{"compound": "MgO", "space_group": "Fm-3m, #225", "system": "Li-Li pair (Li_Mg–Li_Mg), charge -1, spin 1/2, about C2v symmetry, nucleus: Mg with 6 O at 2.09 to 2.17 Å, 4.59 Å from the atom with the most spin, mean of 2 alike", "method": "DD-PBE0 on HSE06 geometries", "remark": "HSE06, which gave the structure, may spread the hole too far", "²⁵Mg NQCC [MHz]": 2.58, "Voronoi spin population of the atom [electrons]": 0.001}